DFT results

With HSE06 with spin–orbit coupling, we obtain for holes in Zn3In2Te6 (R3) a Seebeck coefficient at 600 K and a carrier concentration of 1e+18 cm⁻³ of 563 μV K⁻¹, a Seebeck coefficient at 600 K and a carrier concentration of 1e+19 cm⁻³ of 367 μV K⁻¹, a Seebeck coefficient at 600 K and a carrier concentration of 1e+20 cm⁻³ of 181 μV K⁻¹ and a Seebeck coefficient at 600 K and a carrier concentration of 1e+21 cm⁻³ of 54 μV K⁻¹. With DFT-r2SCAN, we obtain for LiH$_2$PO$_3$ (#33) a vibrational free energy at 50 K of 145 meV per atom, a vibrational free energy at 100 K of 144 meV per atom, a vibrational free energy at 200 K of 137 meV per atom, a vibrational free energy at 298 K of 126 meV per atom, a vibrational free energy at 600 K of 65 meV per atom and a vibrational free energy at 1000 K of -59 meV per atom. Calculations on Mg$_4$Te$_3$S (#31) with r²SCAN and r²SCAN+rVV10 yield a total (electronic + ionic) dielectric constant of 7.2. Measurements on NiWO4 (P2/c) find a static permittivity of 13.3 (wolframite, ceramic, at microwave frequency). With PBEsol+U, we obtain for wolframite NiWO$_4$ a total (electronic + ionic) dielectric constant of 15.3.